Calculated properties

Q: What does DFT-r2SCAN give for CaTaN2 (P6_3/mmc, #194)?
A: The largest atomic moment is 0.21 μB, the magnetisation is 0.14 T, the size of the spin polarisation at Fermi level is 33 % and the lead of parallel spins over the best other order is 3 meV per magnetic atom.

Task: estimate the r²SCAN+rVV10 result for Cs2LiAs7 (P2_1, #4).
Answer: density 4.22 g/cm³, energy above competing phases -4 meV/atom and cohesive energy 2.92 eV/atom

Q: What does DFT-r2SCAN give for NbAl3 (Pm-3m)?
A: The volume is 15.7 Å³ per atom.

Task: estimate the DFT-r2SCAN result for TaMnGe (P-62m, #189) (remark: the magnetic order is undecided).
Answer: largest atomic moment 2.94 μB, magnetisation 0.00 T, size of the spin polarisation at Fermi level 0.0 % and lead of parallel spins over the best other order -74 meV per magnetic atom

Q: What does r²SCAN+rVV10 give for Sr2MgAs2 (Cmc2_1, #36)?
A: The formation energy is -1.28 eV per atom.

Q: What does DFT-PBE give for Sr2Cu3O4Br2 (I4/mmm, #139)?
A: The magnetic moment is 0.00 μB per atom.

Task: estimate the r²SCAN+D4 result for β-gallium(II) sulfide.
Answer: magnetic moment 0.00 μB per atom

Q: What does rev-vdW-DF2 give for sulfur dibromide (SBr2) (I-42d, #122)?
A: The volume is 29.7 Å³ per atom.

Q: What does DFT-PBEsol give for Rh3CuGa2 (P-3m1, #164)?
A: The magnetic moment is 0.00 μB per atom.

Task: estimate the DFT-PBE result for YNiGe (Pnma).
Answer: formation energy -0.81 eV per atom

Task: estimate the DFT-HSE06 result for Ra2LaBiO6 (C2/m, #12).
Answer: calculated least direct gap 3.70 eV

Task: estimate the DFT-r2SCAN result for LiC2N3 (Cmc2_1, #36).
Answer: volume 6.2 Å³ per atom